Q: What does r2SCAN give for Ga substituting for In in Hf3Rh2In3 (space group P31m) (1 in 18)?
A: The N(E) within ~0.4 eV of E_F is 0.414 states/eV per atom.

Task: estimate the PBEsol result for silver-site mercury (site 2 of 2) in Ag3CuZn12 (space group P4/mmm) (16.7% Hg) (remark: doubtful: the k-mesh, or the interpolation on it, may be too coarse).
Answer: N(E) within ~0.4 eV of E_F 0.298 states/eV per atom

Q: What does PBEsol give for Ru2Co11NiZn2 (space group I4/mmm)?
A: The N(E) within ~0.4 eV of E_F is 1.549 states/eV per atom, the spin polarization around the Fermi energy is -26.17 %, the largest local spin magnetic moment μ_spin is 1.428 Bohr magnetons and the E_mix (ref. RuNi6Zn and RuCo6Zn, both P4/mmm) is 7.568 meV atom⁻¹.

Q: What does r2SCAN+SOC give for LaScAl2 (space group Fm-3m)?
A: The N(E) within ~0.4 eV of E_F is 0.450 states/eV per atom.

Q: What does PBEsol give for aluminum-site cadmium in Sr3Al2Si2 (space group C2/m) (1 in 10)?
A: The N(E) within ~0.4 eV of E_F is 0.368 states/eV per atom.

Q: What does r2SCAN+D3(BJ)-ATM give for ScZn4Ga2 (space group P2/m)?
A: The N(E) within ~0.4 eV of E_F is 0.285 states/eV per atom.

Task: estimate the optB86b-vdW result for Sc2Rh5GaB2 (space group P4/mbm).
Answer: N(E) within ~0.4 eV of E_F 0.311 states/eV per atom

Task: estimate the HSE06 result for ruthenium-site silver in Ta3Ru (space group Fm-3m) (1 in 8).
Answer: N(E) within ~0.4 eV of E_F 0.548 states/eV per atom

Task: estimate the LDA result for aluminum-site tin (site 1 of 2) in TiNbAl2 (space group I-4m2) (1 in 18).
Answer: N(E) within ~0.4 eV of E_F 0.685 states/eV per atom

Task: estimate the PBEsol result for Pb3PdO4 (space group I4/mmm).
Answer: N(E) within ~0.4 eV of E_F 0.079 states/eV per atom

Task: estimate the PBEsol result for Ni3CN (space group Cmcm).
Answer: N(E) within ~0.4 eV of E_F 0.582 states/eV per atom

Q: What does TASK give for selenium-site sulfur (site 2 of 2) in Y4InSe3 (space group I4/mmm) (1 in 15)?
A: The N(E) within ~0.4 eV of E_F is 0.254 states/eV per atom.

Task: estimate the r2SCAN result for a neutral Ti vacancy (site 1 of 2) in Ti3C2O (space group C2/m) (36-atom cell).
Answer: N(E) within ~0.4 eV of E_F 0.285 states/eV per atom

Q: What does AM05 give for aluminum-site cadmium in TiFe2Al (space group P4/mmm) (25% Cd)?
A: The N(E) within ~0.4 eV of E_F is 0.934 states/eV per atom, the total spin magnetic moment of the cell is 4.142 Bohr magnetons and the largest local spin magnetic moment μ_spin is 0.675 Bohr magnetons.

Task: estimate the LDA result for Ca3Au6Si5Ge (space group Fmm2).
Answer: N(E) within ~0.4 eV of E_F 0.286 states/eV per atom

Task: estimate the SCAN+rVV10 result for Os2AlInO8 (space group P-1).
Answer: N(E) within ~0.4 eV of E_F 0.247 states/eV per atom, spin polarization around the Fermi energy -0.39 % and largest local spin magnetic moment μ_spin 0.959 Bohr magnetons

Task: estimate the optB86b-vdW result for Au substituting for Ir (site 2 of 4) in Nb2Ir9Rh (space group P4/mmm) (11.1% Au).
Answer: N(E) within ~0.4 eV of E_F 0.877 states/eV per atom

Q: What does PBEsol give for Y3Pd2Ga (space group P4/mmm)?
A: The N(E) within ~0.4 eV of E_F is 0.628 states/eV per atom.

Q: What does r2SCAN give for cobalt-site aluminum in Fe7Co (space group Pmmm) (1 in 4)?
A: The N(E) within ~0.4 eV of E_F is 0.578 states/eV per atom, the spin polarization around the Fermi energy is -36.57 %, the total spin magnetic moment of the cell is 76.44 Bohr magnetons and the largest local spin magnetic moment μ_spin is 2.679 Bohr magnetons.

Q: What does MS-B86bl give for Hf2Zr2MoC5 (space group R3m)?
A: The N(E) within ~0.4 eV of E_F is 0.226 states/eV per atom.

Q: What does r2SCAN give for indium-site magnesium (site 2 of 3) in CoIn6 (space group P4/mmm) (1 in 24)?
A: The N(E) within ~0.4 eV of E_F is 0.566 states/eV per atom.

Task: estimate the PBEsol result for Sc2Co3Ga (space group R-3m).
Answer: N(E) within ~0.4 eV of E_F 1.262 states/eV per atom

Task: estimate the SCAN+rVV10 result for Ti3NbC2N2 (space group Pm).
Answer: N(E) within ~0.4 eV of E_F 0.344 states/eV per atom

Task: estimate the r2SCAN+SOC result for a neutral vacant barium site in BaSrZn2 (space group R3m) (28-atom cell).
Answer: N(E) within ~0.4 eV of E_F 0.880 states/eV per atom